hydroxylated α-cristobalite SiO$_2$(101) (single silanols, 4.9 OH/nm²), band of the O-H stretch of weakly hydrogen-bonded OH bonded to Si (the lower in wavenumber of 2 such; one mode per cell) at the reacting site before the step O-H* + Ir(EtCp)(cod) → O-Ir(cod)* + EtCpH (cod = 1,5-cyclooctadiene), 1.6 nm² per periodic cell; r²SCAN+rVV10; average length of the bonds undergoing the stretching vibration: 0.968 Å; bond-parallel Cartesian force constant k$_∥$ between the two bonded atoms: 47.1 eV/Å²; H···O hydrogen-bond length: 2.30 Å